First-principles data

crystal; symmetry; case; method; remark; A_iso(⁴⁷Ti) [MHz]; ⁴⁷Ti anisotropic hyperfine coupling b (A∥ = a + 2b) [MHz]
rutile TiO₂; P4₂/mnm, no. 136; substitutional vanadium on the Ti site, charge -1, spin 1, about D2h symmetry, nucleus: Ti with 6 O at 1.89 to 2.00 Å, 2.92 Å from the atom with the most spin, mean of 2 alike; DD-PBE0 on HSE06 geometries; hardly checked against measurements for such a metal; -1.10; -0.04